Simulation summary

AgSn [R-3m] by DFT (PBEsol) => mean density of states in a window of roughly ±0.2 eV centred on E_F 0.328 states/eV per atom
VNCl [Cmmm], at 2 GPa by DFT-LDA => mean density of states in a window of roughly ±0.2 eV centred on E_F 0.501 states/eV per atom, spin polarization around the Fermi energy 47.02 %, maximum atom-resolved spin moment 0.724 μ_B